r2SCAN+rVV10 predicts that single-layer HfS2 on a Pd(100) electrode has a unrelaxed work of separation of 1.54 J/m², a spacing of 2.04 Å, a work function of the contact of 5.16 eV and a change of vacuum level on adding the sheet of 0.197 eV.
r2SCAN+rVV10 gives an ε-GaSe(0001)/GeSe(100) stack a work of separation of 0.287 J/m², a shortest distance across of 3.46 Å and an interface dipole of -0.0979 eV.
r2SCAN+rVV10 with HSE06 band edges gives BaCu2O2(001) covered by HfSi(110), fit 2 (remark: this method failed a lab check: a barrier's change between two metals on one substrate) an electron barrier of 0.315 eV and a hole barrier of 2.27 eV.
r2SCAN+rVV10 with HSE06 band edges gives Fm-3m LaS(100) on I4/mcm Ba3TiS5(001) (remark: this method failed a lab check: a barrier's change between two metals on one substrate) an electron barrier of 0.284 eV and a hole barrier of 1.92 eV.
r2SCAN+rVV10 predicts that a CsGeI3(11-20)/Si(100) stack has a shortest distance across of 2.44 Å and an interface dipole of 0.160 eV.
r2SCAN+rVV10 predicts that a rock-salt NbN(100)/Rb2TeCl6(100) stack has a shortest distance across of 2.51 Å and an interface dipole of -0.726 eV.
r2SCAN+rVV10 with HSE06 band edges predicts that PtF4(100)/Fe2O3(01-12) has a valence offset (film less substrate) of -0.511 eV and a conduction offset (film less substrate) of -0.652 eV.
r2SCAN+rVV10 with HSE06 band edges predicts that P-3m1 La2O3(0001) on P42/mnm MgF2(110) has a valence offset (film less substrate) of 4.37 eV and a conduction offset (film less substrate) of 0.00895 eV.
r2SCAN+rVV10 with HSE06 band edges predicts that R-3m RbLaSe2(10-14) on P4mm BaTiO3(100) has a valence offset (film less substrate) of 2.24 eV and a conduction offset (film less substrate) of 1.82 eV.
DFT (r2SCAN) gives the amorphous SiO2/HfO2 interface modified by an oxide layer of 75 at.% Ce and 25 at.% La on a cation basis (remark: a learned potential made the glass) a threshold shift of -0.489 V and an added thickness of 2.97 Å.
r2SCAN+rVV10 with HSE06 band edges gives Cu3NbS4(110)/cubic CdSe(110) a valence offset (film less substrate) of 0.118 eV and a conduction offset (film less substrate) of 1.31 eV.
r2SCAN+rVV10 predicts that a BaAg5(0001)/hexagonal CdS(11-20) stack has a shortest distance across of 2.64 Å and an interface dipole of -2.27 eV.